crystal, case, theory, remark, C_Q(²H) [MHz], electric field gradient asymmetry parameter
amorphous indium zinc oxide with an atomic In:Zn ratio of 2:1, "H atom (of a hydroxyl; nearest O at 0.976 and 2.01 Å; its O has Zn at 1.98 Å (which has 5 O), Zn at 2.19 Å (5 O), In at 2.28 Å (4 O)) at interstitial H (charge -1; as a hydroxyl; nearest metals Zn at 2.5 Å, Zn at 2.7 Å, In at 2.7 Å, In at 3.0 Å and In at 3.0 Å)", LAK on r2SCAN geometries, "such values missed their lab check, which had only other elements; a learned potential made the glass; the structure isn't a minimum in HSE06; it may ionize in a larger cell; metals trap two of the electrons, and in HSE06 such forms are almost never as stable as charge +1; includes a lasting rearrangement of the glass", 0.259, 0.02
amorphous In-Ga-Zn-O (In:Ga:Zn = 3:2:1), "H atom (neighbours Ga at 1.51 Å (which has 3 O); nearest O at 2.65 and 2.67 Å; H at 2.10 Å) at an O vacancy holding two H (charge 0; as two H on metals; the missing O was bonded to 1 In and 2 Ga; nearest metals Ga at 2.1 Å, In at 2.1 Å, Ga at 2.4 Å, Ga at 3.2 Å and In at 3.7 Å)", r2SCAN, "such values missed their lab check, which had only other elements; a learned potential made the glass", 0.086, 0.04
amorphous indium zinc oxide with an atomic In:Zn ratio of 1:1, "H atom (of a hydroxyl; nearest O at 0.974 and 1.84 Å; its O has Zn at 2.05 Å (which has 5 O), Zn at 2.05 Å (4 O)) at interstitial H (charge -1; as a hydroxyl; nearest metals Zn at 2.5 Å, Zn at 2.7 Å, In at 2.8 Å, In at 2.8 Å and In at 3.0 Å)", HSE06 on r2SCAN geometries, "such values missed their lab check, which had only other elements; a learned potential made the glass; it may ionize in a larger cell; metals trap two of the electrons, and in HSE06 such forms are almost never as stable as charge +1", 0.263, 0.04
amorphous In-Ga-Zn-O (In:Ga:Zn = 1:3:6), "H atom (of a hydroxyl; nearest O at 0.997 and 1.61 Å; its O has Zn at 1.98 Å (which has 4 O), Zn at 2.05 Å (4 O), Zn at 2.08 Å (4 O)) at interstitial H (charge +1; as a hydroxyl; nearest metals Zn at 2.4 Å, Zn at 2.4 Å, Zn at 2.5 Å, Ga at 2.6 Å and Zn at 2.6 Å)", HSE06 on r2SCAN geometries, "such values missed their lab check, which had only other elements; a learned potential made the glass", 0.193, 0.02
amorphous indium gallium oxide with an atomic In:Ga ratio of 1:1, "H atom (neighbours Ga at 1.70 Å (which has 3 O), In at 2.01 Å (5 O); nearest O at 2.40 and 2.55 Å) at an O vacancy holding one H (charge -1; as H on metal; the missing O was bonded to 2 In and 2 Ga; nearest metals Ga at 1.9 Å, In at 2.1 Å, In at 2.2 Å, Ga at 2.3 Å and Ga at 3.6 Å)", r2SCAN, "such values missed their lab check, which had only other elements; a learned potential made the glass; metals trap two of the electrons, and in HSE06 such forms are almost never as stable as charge +1", 0.060, 0.31
amorphous In-Ga-Zn oxide (In:Ga:Zn = 1:1:2), "H atom (of a hydroxyl; nearest O at 0.989 and 1.68 Å; its O has Zn at 1.99 Å (which has 4 O), Zn at 2.14 Å (5 O), In at 2.26 Å (5 O)) at interstitial H (charge -1; as a hydroxyl; nearest metals Zn at 2.5 Å, Zn at 2.6 Å, Zn at 2.6 Å, Zn at 2.6 Å and In at 2.7 Å)", HSE06 on r2SCAN geometries, "such values missed their lab check, which had only other elements; a learned potential made the glass; it may ionize in a larger cell; metals trap two of the electrons, and in HSE06 such forms are almost never as stable as charge +1; includes a lasting rearrangement of the glass", 0.216, 0.04
amorphous In-Ga-Zn-O (In:Ga:Zn = 1:4:1), "H atom (of a hydroxyl; nearest O at 1.022 and 1.52 Å; its O has Ga at 1.91 Å (which has 5 O), In at 2.22 Å (5 O), Ga at 2.30 Å (5 O)) at interstitial H (charge +1; as a hydroxyl; nearest metals Ga at 2.3 Å, In at 2.5 Å, In at 2.5 Å, Ga at 2.6 Å and Ga at 2.8 Å)", HSE06 on r2SCAN geometries, "such values missed their lab check, which had only other elements; a learned potential made the glass", 0.142, 0.13
amorphous In-Ga-Zn-O (In:Ga:Zn = 2:1:3), "H atom (neighbours Zn at 1.76 Å (which has 3 O), In at 1.84 Å (4 O); nearest O at 2.79 and 2.80 Å) at an O vacancy holding one H (charge +1; as H on metal; the missing O was bonded to 2 In and 2 Zn; nearest metals Zn at 1.8 Å, In at 2.0 Å, In at 2.5 Å, Zn at 2.7 Å and In at 3.5 Å)", r2SCAN, "such values missed their lab check, which had only other elements; a learned potential made the glass", 0.074, 0.01
amorphous indium gallium oxide with an atomic In:Ga ratio of 1:5, "H atom (of a hydroxyl; nearest O at 0.980 and 1.73 Å; its O has Ga at 2.10 Å (which has 6 O), In at 2.13 Å (6 O), In at 2.33 Å (5 O)) at interstitial H (charge +1; as a hydroxyl; nearest metals Ga at 2.3 Å, In at 2.4 Å, Ga at 2.5 Å, In at 2.7 Å and Ga at 2.8 Å)", LAK on r2SCAN geometries, "such values missed their lab check, which had only other elements; a learned potential made the glass", 0.235, 0.13
amorphous gallium zinc oxide with an atomic Ga:Zn ratio of 2:1, "H atom (neighbours Ga at 1.54 Å (which has 3 O), Zn at 1.98 Å (4 O); nearest O at 2.37 and 2.54 Å) at an O vacancy with one H 3.5 Å away (charge -1; as H on metal; the missing O was bonded to 2 Ga and 1 Zn; the metals nearest to the vacant site are Ga at 1.3 Å, Ga at 1.8 Å, Zn at 2.1 Å, Ga at 3.2 Å and Ga at 3.5 Å)", r2SCAN, "such values missed their lab check, which had only other elements; a learned potential made the glass; metals trap two of the electrons", 0.079, 0.16
amorphous gallium zinc oxide with an atomic Ga:Zn ratio of 1:1, "H atom (of a hydroxyl; nearest O at 0.984 and 1.69 Å; its O has Ga at 1.93 Å (which has 5 O), Zn at 2.04 Å (5 O)) at interstitial H (charge -1; as a hydroxyl; nearest metals Zn at 2.6 Å, Ga at 2.6 Å, Zn at 2.7 Å, Zn at 2.8 Å and Ga at 2.9 Å)", r2SCAN, "such values missed their lab check, which had only other elements; a learned potential made the glass; metals trap two of the electrons", 0.229, 0.05
amorphous In-Ga-Zn-O (In:Ga:Zn = 5:1:6), "H atom (neighbours In at 1.87 Å (which has 5 O), In at 2.08 Å (6 O); nearest O at 2.58 and 2.59 Å) at interstitial H (charge -1; as H on metal; nearest metals In at 1.9 Å, In at 2.1 Å, Zn at 2.7 Å, Zn at 2.9 Å and In at 3.1 Å)", HSE06 on r2SCAN geometries, "such values missed their lab check, which had only other elements; a learned potential made the glass; usually not the lowest form at this charge", 0.054, 0.09
amorphous In-Ga-Zn oxide (In:Ga:Zn = 3:1:1), "H atom (of a hydroxyl; nearest O at 0.990 and 1.84 Å; its O has Zn at 2.02 Å (which has 4 O), In at 2.19 Å (6 O), In at 2.35 Å (6 O)) at interstitial H (charge +1; as a hydroxyl; nearest metals Zn at 2.3 Å, In at 2.6 Å, In at 2.6 Å, In at 2.6 Å and In at 3.0 Å)", r2SCAN, "such values missed their lab check, which had only other elements; a learned potential made the glass; the structure isn't a minimum in HSE06; includes a lasting rearrangement of the glass", 0.223, 0.08
amorphous In-Ga-Zn-O (In:Ga:Zn = 4:1:1), "H atom (of a hydroxyl; nearest O at 0.983 and 1.89 Å; its O has In at 2.16 Å (which has 6 O), In at 2.32 Å (6 O), In at 2.48 Å (6 O)) at interstitial H (charge -1; as a hydroxyl; nearest metals In at 2.5 Å, In at 2.5 Å, Zn at 2.5 Å, In at 2.8 Å and In at 3.0 Å)", LAK on r2SCAN geometries, "such values missed their lab check, which had only other elements; a learned potential made the glass; metals trap two of the electrons, and in HSE06 such forms are almost never as stable as charge +1; includes a lasting rearrangement of the glass", 0.238, 0.06
amorphous indium zinc oxide with an atomic In:Zn ratio of 1:5, "H atom (neighbours Zn at 1.75 Å (which has 3 O), In at 2.03 Å (4 O); nearest O at 2.79 and 2.82 Å) at an O vacancy holding one H (charge +1; as H on metal; the missing O was bonded to 2 In and 2 Zn; nearest metals Zn at 2.0 Å, Zn at 2.0 Å, In at 2.2 Å, In at 2.9 Å and Zn at 3.2 Å)", LAK on r2SCAN geometries, "such values missed their lab check, which had only other elements; a learned potential made the glass", 0.039, 0.51
amorphous Ga2O3, "H atom (of a hydroxyl; nearest O at 0.969 and 2.55 Å; its O has Ga at 1.87 Å (which has 4 O), Ga at 2.22 Å (5 O)) at interstitial H (charge +1; as a hydroxyl; nearest metals Ga at 2.4 Å, Ga at 2.7 Å, Ga at 3.1 Å, Ga at 3.3 Å and Ga at 3.3 Å)", r2SCAN, "such values missed their lab check, which had only other elements; a learned potential made the glass", 0.293, 0.07
amorphous In-Ga-Zn-O (In:Ga:Zn = 3:1:2), "H atom (neighbours In at 1.87 Å (which has 4 O), In at 1.90 Å (5 O); nearest O at 2.32 and 2.37 Å) at an O vacancy with one H 3.6 Å away (charge -1; as H on metal; the missing O was bonded to 3 In and 1 Ga; the metals nearest to the vacant site are Zn at 1.5 Å, Ga at 1.6 Å, In at 2.5 Å, Zn at 2.8 Å and Zn at 3.5 Å)", HSE06 on r2SCAN geometries, "such values missed their lab check, which had only other elements; a learned potential made the glass; it may ionize in a larger cell; metals trap two of the electrons, and in HSE06 such forms are almost never as stable as charge +1", 0.051, 0.45
amorphous Ga-Zn oxide (Ga:Zn = 5:1), "H atom (neighbours Ga at 1.60 Å (which has 4 O), Zn at 2.05 Å (5 O); nearest O at 2.47 and 2.59 Å) at interstitial H (charge -1; as H on metal; nearest metals Ga at 1.6 Å, Zn at 2.0 Å, Ga at 3.1 Å, Zn at 3.1 Å and Zn at 3.2 Å)", r2SCAN, "such values missed their lab check, which had only other elements; a learned potential made the glass; usually not the lowest form at this charge; includes a lasting rearrangement of the glass", 0.071, 0.14
amorphous indium gallium oxide with an atomic In:Ga ratio of 1:2, "H atom (neighbours Ga at 1.63 Å (which has 3 O), In at 2.22 Å (4 O), In at 2.31 Å (5 O); nearest O at 2.68 and 2.71 Å) at an O vacancy holding one H (charge +1; as H on metal; the missing O was bonded to 2 In and 2 Ga; nearest metals Ga at 1.9 Å, In at 2.1 Å, In at 2.3 Å, Ga at 2.5 Å and Ga at 3.7 Å)", HSE06 on r2SCAN geometries, "such values missed their lab check, which had only other elements; a learned potential made the glass; the structure isn't a minimum in HSE06", 0.064, 0.34
amorphous In-Ga-Zn-O (In:Ga:Zn = 1:1:4), "H atom (neighbours Zn at 1.68 Å (which has 4 O), In at 1.89 Å (4 O); nearest O at 2.62 and 2.65 Å) at an O vacancy holding two H (charge 0; as two H on metals; the missing O was bonded to 2 In and 2 Zn; nearest metals In at 2.0 Å, Zn at 2.1 Å, Zn at 2.2 Å, In at 2.9 Å and Ga at 3.1 Å)", r2SCAN, "such values missed their lab check, which had only other elements; a learned potential made the glass", 0.061, 0.39
In2O3 (amorphous), "H atom (of a hydroxyl; nearest O at 0.973 and 2.64 Å; its O has In at 2.20 Å (which has 6 O), In at 2.26 Å (3 O), In at 2.44 Å (6 O)) at interstitial H (charge -1; as a hydroxyl; nearest metals In at 2.6 Å, In at 2.7 Å, In at 2.8 Å, In at 3.5 Å and In at 3.6 Å)", r2SCAN, "such values missed their lab check, which had only other elements; a learned potential made the glass; the structure isn't a minimum in HSE06; it may ionize in a larger cell; metals trap two of the electrons, and in HSE06 such forms are almost never as stable as charge +1; includes a lasting rearrangement of the glass", 0.284, 0.03
amorphous indium zinc oxide with an atomic In:Zn ratio of 1:2, "H atom (neighbours Zn at 1.60 Å (which has 3 O), In at 2.19 Å (6 O); nearest O at 2.52 and 2.61 Å) at interstitial H (charge -1; as H on metal; nearest metals Zn at 1.6 Å, In at 2.2 Å, Zn at 2.4 Å, In at 3.1 Å and Zn at 3.1 Å)", r2SCAN, "such values missed their lab check, which had only other elements; a learned potential made the glass; usually not the lowest form at this charge", 0.069, 0.02
amorphous In-Ga-Zn-O (In:Ga:Zn = 2:3:1), "H atom (neighbours Zn at 1.69 Å (which has 4 O), In at 1.91 Å (4 O); nearest O at 2.51 and 2.69 Å) at an O vacancy holding one H (charge -1; as H on metal; the missing O was bonded to 1 In, 1 Ga and 1 Zn; nearest metals In at 1.8 Å, Zn at 2.1 Å, Ga at 2.3 Å, In at 3.2 Å and In at 3.3 Å)", HSE06 on r2SCAN geometries, "such values missed their lab check, which had only other elements; a learned potential made the glass; it may ionize in a larger cell; metals trap two of the electrons, and in HSE06 such forms are almost never as stable as charge +1; includes a lasting rearrangement of the glass", 0.062, 0.26
amorphous InGaZnO4 of low density (4.75 g/cm³), "H atom (neighbours Zn at 1.58 Å (which has 3 O); nearest O at 2.53 and 3.04 Å; H at 1.54 Å) at two interstitial H from a split H2 (charge 0; as one H on metal and a hydroxyl; the metals nearest to either H are Zn at 1.6 Å, Ga at 2.5 Å, Zn at 2.5 Å, Ga at 3.2 Å and In at 3.7 Å)", r2SCAN, "such values missed their lab check, which had only other elements; a learned potential made the glass", 0.062, 0.22